{"formula": "anatase (TiO₂)", "case": "(110) slab, film thickness 5.3 Å", "xc": "r2SCAN meta-GGA", "surface energy [J/m²]": 1.21, "experiment": "TiO2 (anatase, I41/amd): mean surface energy 0.74 J/m² (anhydrous surface)"}
{"formula": "rhombohedral KZrTe₂", "sg": "R3m, no. 160", "xc": "HISS+SOC", "calculated band gap [eV]": 0.00}
{"formula": "tetragonal TaNbWMo (110) surface", "sg": "P4mm, no. 99", "case": "film thickness 6.8 Å", "xc": "MACE-MPA-0 (machine-learned potential)", "surface energy [J/m²]": 2.77}
{"formula": "tetragonal LaMn₂Al₂C", "sg": "P4/mmm, no. 123", "xc": "r2SCAN+rVV10", "density of states within about 0.4 eV of the Fermi level [states/eV per atom]": 0.445, "spin polarisation near the Fermi level [%]": 21.88, "largest spin moment on one atom [μB]": 2.853}
{"formula": "tetragonal RbAlO₂ (110) surface", "sg": "I-42d, no. 122", "case": "film thickness 4.0 Å", "xc": "HSE06 hybrid DFT", "mean distance to the nearest neighbour [Å]": 1.984, "distance between the film's outermost nuclei [Å]": 2.852, "shortest distance between two atoms [Å]": 1.653}
{"formula": "hexagonal Ca₃Sn (0001) surface", "sg": "P6₃/mmc, no. 194", "case": "film thickness 5.6 Å", "xc": "HSE06 hybrid DFT", "calculated band gap [eV]": 0.00}
{"formula": "orthorhombic CuHgSI (010) surface", "sg": "Pna2₁, no. 33", "case": "film thickness 8.3 Å", "xc": "GAM", "ionization potential [eV]": 5.27}
{"formula": "tetragonal CuGa₂AsTe₂", "sg": "I-4m2, no. 119", "xc": "WC", "calculated band gap [eV]": 0.00}
{"formula": "GeSiS3", "sg": "P21/c", "xc": "r2SCAN+rVV10", "hole mass (harmonic mean over directions) [m_e]": 3.590}
{"formula": "CdSn4Se5", "sg": "I4/mmm", "xc": "r2SCAN+SOC", "density of states within about 0.2 eV of the Fermi level [states/eV per atom]": 0.034}
{"formula": "orthorhombic Zr₂O (001) surface", "sg": "Pnnm, no. 58", "case": "film thickness 9.6 Å", "xc": "HSEsol", "work function [eV]": 3.15}
{"formula": "hexagonal Zr₄SnPN₂ (11-20) surface", "sg": "P-6m2, no. 187", "case": "film thickness 6.7 Å", "xc": "DFT (PBEsol)", "work function [eV]": 3.47}
{"formula": "triclinic Ti₂Sn₂SSe₇", "sg": "P1, no. 1", "case": "point defect Vac(Se)⁰ (site 4 of 5), 36-atom supercell", "xc": "DFT-LDA", "density of states within about 0.4 eV of the Fermi level [states/eV per atom]": 0.356}
{"formula": "rhombohedral Al₄PAsSb₂", "sg": "R3m, no. 160", "case": "point defect Al(Sb)⁰ (site 2 of 2), 32 atoms per supercell, pure elements as reference", "xc": "DFT (PBEsol)", "remark": "doubtful", "defect formation energy [eV]": 1.84}
{"formula": "trigonal Hf₃Se₄Te₂", "sg": "P3m1, no. 156", "case": "point defect Vac(Te)⁰ (site 2 of 2), 36-atom supercell", "xc": "TM", "density of states within about 0.4 eV of the Fermi level [states/eV per atom]": 0.281}
{"formula": "trigonal Ir₂RhCo₃", "sg": "P3m1, no. 156", "xc": "DFT (PBEsol)", "net moment [μB per atom]": 0.87}
{"formula": "triclinic Hf₉TiN₄", "sg": "P1, no. 1", "case": "dopants on mutually distant sites", "xc": "PET-OMAD-S (machine-learned potential)", "interaction energy of the pair (negative for attraction) [eV]": 0.006}
{"formula": "tetragonal Ti₄MoN₄ (100) surface", "sg": "I4/m, no. 87", "case": "film thickness 9.9 Å", "xc": "HSE06 hybrid DFT", "work function [eV]": 2.85}
{"formula": "tetragonal Ti₃WCo₂", "sg": "P4/mmm, no. 123", "xc": "DFT (PBEsol)", "remark": "without LO-TO splitting", "top optical phonon [cm⁻¹]": 329}
{"formula": "Cs3Rb3Bi2", "sg": "P3m1", "case": "(11-20) surface, 6.4 Å film", "xc": "r2SCAN meta-GGA", "surface energy [J/m²]": 0.15}
{"formula": "tetragonal CaMg₄La₅", "sg": "P4/mmm, no. 123", "xc": "r2SCAN+SOC", "remark": "doubtful: it includes the strain energy of another functional's geometry", "energy of formation [eV per atom]": -0.08}
{"formula": "BaTeO4", "sg": "P21/c", "case": "(001) surface, 13.5 Å film", "xc": "sX-LDA", "calculated band gap [eV]": 4.10}
{"formula": "orthorhombic Cd₄HgS₃Se₂", "sg": "Imm2, no. 44", "xc": "TM", "remark": "doubtful: it includes the strain energy of another functional's geometry", "energy of formation [eV per atom]": -0.47}
{"formula": "triclinic Sc₅GeTe₅", "sg": "P-1, no. 2", "xc": "HSEsol", "density of states within about 0.4 eV of the Fermi level [states/eV per atom]": 0.248}